According to r2SCAN+rVV10, a top Pb atom (originally bonded to 7 F) carrying 2 PMe3 on β-phase PbF₂(111) (1.35 nm² surface cell) (remark: a state may be metastable; crowded by its periodic images) has a Bader charge of the Pb atom of 1.24 e, a total net charge on the ligands (Bader) of 0.38 e, an outward atomic displacement of Pb of 3.18 Å, a shortest Pb–surface bond length of 2.27 Å and a number of bonds still linking the Pb atom to the surface of 1.